Calculated properties

Ag4 Pt3 in R3, neutral N_i defect, Ag-rich limit, 28-atom supercell; r2SCAN; E_form 2.3 eV
Ir9 Pt1 W2 in P4/mmm, neutral Vac_Ir defect (site 4 of 4), 48-atom simulation cell, with respect to the elemental phases; PET-OMat-S (machine-learned potential); E_form 2.2 eV
V3 W1 in Fm-3m, neutral Va_V defect (next to 8 V), W-rich limit, 32-atom supercell; HSE06 (remark: doubtful: it includes the strain energy of another functional's geometry); E_form 3.2 eV
Co1 Fe1 Ga1 Ti1 in F-43m, neutral Fe_Co defect, 32-atom simulation cell, with respect to the elemental phases; PBEsol; E_form 0.3 eV
Cd1 Na1 Te2 Tl1 in C2/m, neutral Li_i defect, 30-atom simulation cell, with respect to the elemental phases; WC (remark: doubtful: it includes the strain energy of another functional's geometry); E_form -0.5 eV
HfNi4P2 in P42/mnm, neutral P-on-Ni antisite, 28-atom cell, from the pure elements; r²SCAN+rVV10; E_form 1.6 eV
Ag2 Ca1 Zn2 in I4/mmm, neutral Vac_Zn defect, 25-atom simulation cell, with respect to the elemental phases; r2SCAN; E_form 0.8 eV
Pd5BiSe in P4/mmm, neutral Bi vacancy, 28-atom cell, from the pure elements; HSE06 (remark: doubtful: it includes the strain energy of another functional's geometry); E_form 2.4 eV
MgGa2Al2 in I4/mmm, neutral Mg vacancy, 45-atom cell, from the pure elements; PBEsol; E_form 0.8 eV
perovskite barium stannate, neutral Cu_i defect, 40-atom simulation cell, with respect to the elemental phases; HSE06 (remark: doubtful: it includes the strain energy of another functional's geometry); E_form 4.6 eV
Ba1 Ge1 Si1 Zn2 in I4mm, neutral Zn_Si defect, 25-atom simulation cell, with respect to the elemental phases; HSE06 (remark: doubtful: it includes the strain energy of another functional's geometry); E_form 0.3 eV
Sc1 Se2 Y1 in R3m, neutral H_i defect, 28-atom simulation cell, with respect to the elemental phases; HSE06 (remark: doubtful: it includes the strain energy of another functional's geometry); E_form -0.6 eV
Sr3LaFe4O12 in Im-3m, neutral O vacancy, 40-atom cell, from the pure elements; PBEsol; E_form 2.8 eV
Fe1 Si1 Ti1 in P-62m, neutral Vac_Fe defect, 27-atom simulation cell, with respect to the elemental phases; r²SCAN+rVV10; E_form 1.8 eV
As3 In8 P5 in P3m1, neutral Vac_As defect (site 2 of 3), 48-atom simulation cell, with respect to the elemental phases; r2SCAN (remark: doubtful); E_form 2.7 eV
Ga1 In12 Sn3 in P4/mmm, neutral Vac_In defect (site 5 of 5), 32-atom simulation cell, with respect to the elemental phases; r2SCAN; E_form 0.1 eV
Cl6 Ge1 Tl1 V1 in P312, neutral interstitial vanadium, 27-atom simulation cell, with respect to the elemental phases; r2SCAN; E_form -1.7 eV
Ca1 O4 Pu1 in R-3m, neutral Vac_O defect (10-fold site), 24-atom simulation cell, with respect to the elemental phases; PBEsol; E_form 1.0 eV
Ca3 Cu2 Pt7 in C2/m, neutral Vac_Ca defect (16-fold site), 36-atom simulation cell, with respect to the elemental phases; PET-MAD-S 1.6 (machine-learned potential); E_form 3.5 eV
Cu1 Mg7 O8 in P4/mmm, neutral Vac_Mg defect (site 2 of 4), 64-atom simulation cell, with respect to the elemental phases; PBEsol; E_form 6.0 eV
Al2 In1 N3 in Cc, neutral Vac_N defect (site 1 of 3), 36-atom simulation cell, with respect to the elemental phases; vdW-DF3-opt1 (remark: doubtful: it includes the strain energy of another functional's geometry); E_form 3.6 eV
Ga4 Pt1 Sr2 Zn3 in P-4m2, neutral Vac_Ga defect (site 1 of 3), 30-atom simulation cell, with respect to the elemental phases; BEEF-vdW (remark: doubtful: it includes the strain energy of another functional's geometry); E_form 0.7 eV
As2 Ga5 P1 Sb2 in P1, neutral Li_i defect, 30-atom simulation cell, with respect to the elemental phases; LDA (remark: doubtful: it includes the strain energy of another functional's geometry); E_form -0.4 eV
Y4Ir7Ge6 in Im-3m, neutral Ge-on-Ir antisite (4-fold site), 34-atom cell, from the pure elements; HSE06 (remark: doubtful: it includes the strain energy of another functional's geometry); E_form 0.9 eV
Ag3 In7 Sn2 in P3m1, neutral Sn_In defect (site 2 of 7), 36-atom simulation cell, with respect to the elemental phases; LDA (remark: doubtful: it includes the strain energy of another functional's geometry); E_form 0.2 eV
Mo5 N3 W1 in P3m1, neutral Vac_W defect, 36-atom simulation cell, with respect to the elemental phases; PBEsol; E_form 2.0 eV
Ba1 Pd1 Sn1 in P2_13, neutral Sn_i defect, 24-atom simulation cell, with respect to the elemental phases; PET-MAD-S 1.6 (machine-learned potential); E_form 0.8 eV
Ca2MgPt7P3 in I-4m2, neutral P vacancy (4-fold site), 26-atom cell, from the pure elements; PBEsol; E_form 2.9 eV
Mg2Pd3Sn2 in R3m, neutral Mg-on-Pd antisite (site 1 of 3), 28-atom cell, from the pure elements; HSE06 (remark: doubtful: it includes the strain energy of another functional's geometry); E_form 2.2 eV
KBi2SbO6 in R3, neutral K vacancy, 40-atom cell, from the pure elements; HSE06 (remark: doubtful: it includes the strain energy of another functional's geometry); E_form 3.1 eV
Ti3Nb3Al10 in Cmmm, neutral Al vacancy (next to 6 Al, 2 Nb and 4 Ti), 32-atom cell, from the pure elements; MACE-MPA-0 (machine-learned potential); E_form 2.2 eV
Ga1 In6 N8 Sc1 in Pm, neutral N_i defect, 32-atom simulation cell, with respect to the elemental phases; SevenNet-l3i5 (machine-learned potential) (remark: doubtful); E_form 1.2 eV